First-principles data

According to B3LYP-D4/C-PCM with 12 explicit outer waters, the [TeCl(OH)3(H2O)2] species in an aqueous medium (octahedral, singlet) has an average Te–Cl bond length of 3.052 angstrom, a mean Te–O(hydroxo) distance of 1.969 angstrom, a mean Te–O(water) bond distance of 2.700 angstrom, a number of solute–outer water hydrogen bonds with the solute as donor of 7 and a number of H-bonds accepted by the solute from the outer waters of 7.